Computed values

* Ag2ZnSnTe2S2 [Fmm2]: r2SCAN+rVV10 vibrational free energy (50 K) 24 meV/atom, vibrational free energy (100 K) 17 meV/atom, vibrational free energy (200 K) -10 meV/atom, vibrational free energy (298 K) -49 meV/atom, vibrational free energy (600 K) -209 meV/atom, vibrational free energy (1000 K) -482 meV/atom